Calculated properties

* 4-atom Ir cluster on single-layer hexagonal BN, before reaction with the surface: GGA-PBEsol (remark: the same calculation in r2SCAN+rVV10 missed its lab check; the flat form may be barely stable, or a saddle; the flat form isn't level) energy of the heaped or upright form less the flat-lying form -1.20 eV
* Ca and Zr co-doped wurtzite AlN (8.33% and 8.33% of cation sites, respectively), (0001) thin film under -1% biaxial strain, one quasirandom Al$_{40}$Ca$_{4}$Zr$_{4}$N$_{48}$ supercell: r²SCAN (remark: the same calculation in r2SCAN+rVV10 missed its lab check) electromechanical coupling factor kt² 6.4 %
* the gas-phase abstraction TaBr5 + CH3 → TaBr4 + CH3Br: PBE0-D3(BJ)//ωB97X-D3(BJ) (remark: the same calculation in ωB97M-V missed its lab check on transition metals' reaction enthalpies; strong spin-orbit coupling is left out) molar reaction enthalpy Δ$_{r}$H at T = 298 K -21.4 kJ mol⁻¹
* aqueous half-reaction [Cu(CHN4)(H2O)4]⁺ + e⁻ ⇌ [Cu(CHN4)(H2O)2] + 2 H2O, ligand, in any protonation state: tetrazolate: PBE0-D3(BJ)/SMD//B3LYP-D4 with 12 explicit outer waters (remark: the method's mean absolute error on like measurements is 0.19 V) standard redox potential (vs. SHE) 0.31 V